{"formula": "As2 In7 P5", "sg": "#119", "xc": "SCAN+rVV10", "remark": "doubtful: it includes the strain energy of another functional's geometry", "heat of formation [eV/atom]": -0.30}
{"formula": "Ga1 Hf1 Zn1", "sg": "#194", "xc": "PET-OMat-S (machine-learned potential)", "average volume per atom [Å³/atom]": 17.0}
{"formula": "Ruddlesden–Popper Sr3V2O7", "case": "[100] axis strained uniaxially by +3.6%", "xc": "HSE06", "remark": "doubtful: the cells may be in different spin or electronic states, so their differences needn't come from the stated change", "largest local spin magnetic moment μ_spin [Bohr magnetons]": 0.955}
{"formula": "Al1 N1 Nb3", "sg": "#63", "xc": "r2SCAN", "density of states within about 0.2 eV of the Fermi energy [states/eV per atom]": 0.531, "G_H [GPa]": 94.55, "VRH-averaged elastic modulus E [GPa]": 246.4, "polycrystalline Poisson's ratio ν (Hill average)": 0.303, "polycrystalline longitudinal elastic wave velocity v_l [km s⁻¹]": 6.802, "polycrystalline transverse sound velocity [km s⁻¹]": 3.615}
{"formula": "HfSnO4", "sg": "I-4m2", "xc": "HSE06", "theoretical direct gap E_g,dir [eV]": 5.242}
{"formula": "Fe4CuPd2Ni", "sg": "P4/mmm", "xc": "r2SCAN", "density of states within about 0.2 eV of the Fermi energy [states/eV per atom]": 0.598, "spin polarisation near the Fermi level [%]": -56.99, "largest local spin magnetic moment μ_spin [Bohr magnetons]": 3.014}
{"formula": "Ag2 As2 Au1 K3", "sg": "#13", "xc": "PET-OMat-S (machine-learned potential)", "heat of formation [eV/atom]": -0.41}
{"formula": "As2 La2 Ni2 Si1 Sn1", "sg": "#99", "xc": "r2SCAN", "ρ [g/cm^3]": 6.622, "mean nearest-neighbour (NN) spacing [Å]": 2.575, "a-axis length [Å]": 4.208, "unit cell dimension c [Å]": 9.798, "mean first-shell distance at the As site [Å]": 2.917}